Task: estimate the PBEsol result for AuCu3-type YSn3 (Pm-3m).
Answer: mean atomic volume 25 Å³/atom